Simulation summary

Calculations on the initial uptake of bis(2,4-dimethylpentadienyl)ruthenium with no inhibitor on clean Mo(110) surface versus an a-SiO2 surface with 4.1 OH groups per nm² (precursor partial pressure 10 Pa) with transition-state theory on r²SCAN+rVV10 (no better than guessing on published processes) (remark: this method missed its lab check on sticking probabilities; first steps on ideal surfaces, not a film's selectivity; one patch of a glass that a learned potential made; the slab has a lower form; this approach missed its lab check on selectivity; uptake on Mo(110) may be too high; uptake on SiO2 is rough) yield a log10 of the uptake rate on Mo(110) over that on SiO2 (150 °C) of 9.6, a log10 of the uptake rate on Mo(110) over that on SiO2 (250 °C) of 7.8 and a log10 of the uptake rate on Mo(110) over that on SiO2 (350 °C) of 7.3.